unsupported 6-cation-layer (100) slab cleaved from ferroelectric o-Hf₀.₅Zr₀.₅O₂ (Pca21), polar c axis, layer-by-layer Hf/Zr ordering, 2 adsorbed HF per face per 26 Å² surface unit cell by one-shot HSE06 on r2SCAN+rVV10 orbitals and geometries (remark: not checked against measurements; sensitive to the arrangement of H; the k-mesh can miss a band edge) => ionization potential (IP) on the positive-polarization side 8.36 eV, E_vac − E_VBM at the negative polar surface 8.54 eV, electron affinity (EA) on the face with positive polarisation charge 2.63 eV, EA of the negatively polarized surface 2.81 eV, theoretical VBM–CBM gap (counting any surface states) 5.73 eV
unsupported 12-cation-layer (011) slab cleaved from ferroelectric o-ZrO₂ (Pca21), polarization along c, 1 OH⁻ adsorbed on the positive surface and 1 H⁺ on the negative surface per 38 Å² cell by one-shot HSE06 on r2SCAN+rVV10 orbitals and geometries (remark: not checked against measurements; sensitive to the arrangement of H; the k-mesh can miss a band edge) => ionization potential (IP) on the positive-polarization side 7.66 eV, E_vac − E_VBM at the negative polar surface 6.40 eV, electron affinity (EA) on the face with positive polarisation charge 2.78 eV, EA of the negatively polarized surface 1.52 eV, theoretical VBM–CBM gap (counting any surface states) 4.88 eV